CaGeNSr2 (P4/mmm); r²SCAN+rVV10; nearest-neighbour bond length d(Ca–N): 2.36 Å; nearest-neighbour bond length d(Sr–N): 2.59 Å; nearest-neighbour bond length d(Sr–Ge): 3.50 Å
FeN3Sr (Cmcm); DFT-r2SCAN; smallest nitrogen–nitrogen separation d_min: 1.23 Å; nearest-neighbour bond length d(Fe–N): 1.80 Å; nearest-neighbour bond length d(Sr–N): 2.69 Å